{"compound": "SrPd3Cu2", "space_group": "P6/mmm, No. 191", "method": "r²SCAN", "mean Bader atomic volume of strontium [Å3]": 18.0, "mean Bader atomic volume of palladium [Å3]": 19.7, "mean Bader atomic volume of copper [Å3]": 13.7}